Calculated properties

Within DFT-r2SCAN, (111) cleavage through a layer of substitutional Nb on Ir sites in cubic iridium (Ir) (space group Fm-3m, #225) (1 Nb per 4 primitive in-plane unit cells (planar density 3.91 × 10¹⁴ cm⁻²), electrically neutral cell, fracture plane between layers initially 2.22 Å apart) (remark: not checked against measurements) is found to have a change in the rigid work of separation per Nb atom (from the pure crystal's) of 0.38 eV, a peak traction (in rigid separation) of 42.8 GPa and a relative change in the peak traction (from the pure crystal's) of 0.7 %.